Computed values

O-deficient site (V_O) with added S close to the a-SiO2/a-InGaZnO4 interface, distance from interface 1 into the amorphous InGaZnO4: 0.8 Å / HISS (remark: one site in one model; the same calculation in HSE06 missed its lab check) / Fermi level above the amorphous InGaZnO4 VBM at which charge states +2 and 0 have equal formation energy: 2.35 eV
O-deficient site (V_O) with added N close to the a-Al2O3/a-InGaZnO4 interface, distance from interface 1 into the amorphous Al2O3: 0.6 Å / DFT-r2SCAN (remark: one site in one model; the glass itself may hold the carrier; includes a wider rearrangement of the stack; the same calculation in HSE06 missed its lab check) / Fermi level above the amorphous InGaZnO4 VBM at which charge states +2 and 0 have equal formation energy: 0.84 eV / Fermi level above the amorphous InGaZnO4 VBM at which charge states +2 and -1 have equal formation energy: 0.86 eV